Zn₂AuGaTe₄ in No. 121 / HSE06 hybrid DFT / calculated band gap 1.31 eV
Rh3Sn2Bi in P6/mmm, (20-21) surface / r2SCAN meta-GGA / surface energy 1.27 J/m²
Sc₅Se₄S₂ in No. 12 / r2SCAN, for the best-conducting or the mean polarisation / energy of the lowest plasmon for the best-conducting or the mean polarisation 1.80 eV
MgBe₂H₆ in No. 162 / r2SCAN meta-GGA / shear modulus 52 GPa / Young's modulus 125 GPa
BiInS2 in P63/mcm / Meep, on r2SCAN+rVV10 / wire-grid extinction ratio at 193 nm 25.0 dB / wire-grid transmittance at 193 nm 28 %
Pt₃TeSe₃ in No. 160, spin-orbit: if heavy / the bands' velocities (r2SCAN, with PBEsol's spin-orbit correction) / plasma energy in r2SCAN, with any correction for spin-orbit coupling 3.35 eV
ThRhSn in P-62m / r2SCAN+rVV10 / spin polarisation of the current, negative for the minority spin 0.00 % / root-mean-square Fermi velocity 4.29 10⁵ m/s / lowest plasma frequency of any direction 1.65 eV / resistivity times mean free path 48.5 10⁻¹⁶ Ω m² / resistivity times mean free path, along the best axis 26.6 10⁻¹⁶ Ω m² / resistivity times mean free path, along the worst axis 82.8 10⁻¹⁶ Ω m²
Li₄CuAgSb₂ (2 0 1) surface in No. 115 / r2SCAN+rVV10 (remark: may be polar) / surface energy 0.71 J/m²